a-S₇₅As₂₅ by r2SCAN with HSE06's shift (remark: a learned potential made the glass) → refractive index n at λ = 1550 nm 2.250
a-(HfO₂)₀.₉₀₇(La₂O₃)₀.₀₉₃ by r2SCAN with HSE06's shift (remark: a learned potential made the glass) → calculated E_Tauc 5.50 eV, refractive index n at λ = 633 nm 2.087
a-Ge₂₅Si₈Se₆₇ (at.%) by HSE (remark: a learned potential made the glass) → calculated Eg excluding tail states 2.42 eV
Co₄₀Fe₂₈Nb₅B₂₇ metallic glass (at.%) by r²SCAN (remark: a learned potential made the glass) → gravimetric density 7.805 g/cm³, mean coordination number ⟨r⟩ 11.9, mean nearest-neighbour bond distance 2.416 Å, ΔEf -0.0371 eV per atom
a-ZnO–In₂O₃–SnO₂ (54.2 mol% ZnO, 20.5 mol% In₂O₃, 25.3 mol% SnO₂) by r²SCAN (remark: a learned potential made the glass) → static dielectric constant ε0 15.0
a-(Ta₂O₅)₀.₂₇₂(HfO₂)₀.₅₂₉(Sc₂O₃)₀.₁₉₉ by r2SCAN+rVV10 (remark: a learned potential made the glass) → gravimetric density 7.483 g/cm³, Young's modulus (Y) 118 GPa, mean cation coordination number 6.03, mean nearest-neighbour bond distance 2.060 Å, ΔEf -3.45 eV per atom
a-GeO₂–TeO₂ (12 mol% GeO₂, 88 mol% TeO₂) by r2SCAN+rVV10 (remark: a learned potential made the glass) → gravimetric density 5.465 g/cm³, Young's modulus (Y) 45.4 GPa, mean cation coordination number 4.19, mean nearest-neighbour bond distance 1.950 Å, ΔEf -1.16 eV per atom
a-Hf₀.₇₃Al₀.₂₇O₁.₄₃N₀.₂₉ by r2SCAN with HSE06's shift (remark: a learned potential made the glass) → calculated E_Tauc 4.31 eV, refractive index n at λ = 633 nm 2.140